Simulation summary

chalcopyrite-type LiPN<sub>2</sub>, at p = 20 GPa; PBEsol+D3; mean electron mass: 0.41 electron masses
lead titanium oxide [P4mm, no. 99]; DFT-LDA (remark: doubtful); mean electron mass: 0.78 electron masses
BeZnS<sub>2</sub> [P3m1, no. 156], +3% [0001] uniaxial strain, lateral dimensions fixed; r²SCAN (remark: doubtful); mean electron mass: 0.51 electron masses
InBPSb [R3m, no. 160], (0001)-plane biaxial strain: +3%; GGA-PBEsol; mean electron mass: 0.18 electron masses